DFT results

Formula & Space group & Method & Result \\
\hline
LaAg2Al4 & Cmmm & DFT-r2SCAN & reflectance (450 nm) 66 %; reflectance (550 nm) 63 %; reflectance (633 nm) 67 %; reflectance (650 nm) 68 % \\
tetragonal Na$_{5}$Fe$_{3}$F$_{14}$ & P4/mnc & r²SCAN+U & energy of formation -2.83 eV per atom \\
tetragonal CrMoO$_{4}$F & P4/nmm & r²SCAN+U & field gradient Vzz (Cr) 5.28 ×10²¹ V/m²; field gradient's asymmetry (Cr) 0.03; quadrupole coupling size (Cr) 19.2 MHz; highest NQR line (Cr) 9.58 MHz; field gradient Vzz (Mo) 9.07 ×10²¹ V/m²; field gradient's asymmetry (Mo) 0.03 \\
TiNiZn & Cmcm & DFT-r2SCAN & width of hyperbolic range 0.00 eV; mean interband ε2 from 800 to 2500 nm 44 \\
tetragonal PaCm$_{4}$O$_{10}$ & I4/mmm & DFT-r2SCAN & formation energy with spin-orbit coupling -3.403 eV/atom; states at Fermi level with spin-orbit coupling 0.39 per eV per atom \\
RbCuAl(PO4)2 & P21/c & DFT-r2SCAN & electron mass (along a) 20 m_e \\
Cs2CeAcS4 & P2/m & r²SCAN+rVV10 & mean electron mass 1.10 electron masses \\
monoclinic Hf$_{4}$InN & P2/m & DFT-r2SCAN & quadrupole coupling size (N) 0.947 MHz; highest NQR line (N) 0.788 MHz \\
tetragonal Zr$_{6}$CoZn & I4/mmm & DFT-r2SCAN & shear modulus 44.3 GPa; Young's modulus 116 GPa; Poisson ratio 0.31; density 6.82 g/cm³; hydrostatic bulk modulus 103 GPa; universal anisotropy index 0.85 \\
orthorhombic La$_{4}$PdTe$_{3}$ & Cmmm & r²SCAN+rVV10 & electrons per atom (filled shells, Te 5s) 1.6; band centre from the Fermi level (filled shells, Te 5s) -11.94 eV; electrons per atom (filled shells, Te 5p) 4.4; band centre from the Fermi level (filled shells, Te 5p) -3.71 eV \\
tetragonal Sr$_{2}$Ir$_{3}$CuAs$_{4}$ & P$\bar{4}$m2 & DFT-r2SCAN & plasma frequency 3.97 eV; rms Fermi velocity 4.70 ×10⁵ m/s; resistivity times mean free path 15.9 ×10⁻¹⁶ Ω m²; lowest plasma frequency 2.34 eV; highest plasma frequency 4.57 eV; resistivity times mean free path along best axis 12.1 ×10⁻¹⁶ Ω m² \\
monoclinic Sr$_{2}$CdIrO$_{6}$ & C2/m & DFT-HSE06 & theoretical least direct gap 2.11 eV \\
monoclinic Ni$_{2}$GeF$_{8}$ & C2/m & r²SCAN+U & Neel temperature 18 K; mean field temperature 64 K; Curie Weiss temperature -59 K \\
orthorhombic Zr$_{2}$Pt$_{3}$ & Cmcm & DFT-r2SCAN & absorption of a small sphere in water (400 to 700 nm) 10 μm²/μm³; absorption of a small sphere in water (700 to 1350 nm) 7.8 μm²/μm³ \\
monoclinic K$_{3}$CaF$_{6}$ & P2$_{1}$/c & DFT-r2SCAN & field gradient Vzz (Ca) -2.17 ×10²¹ V/m²; field gradient's asymmetry (Ca) 0.98; quadrupole coupling size (Ca) 2.14 MHz; highest NQR line (Ca) 0.411 MHz \\
FeCoGa & I4mm & DFT-r2SCAN & energy of formation -0.12 eV per atom \\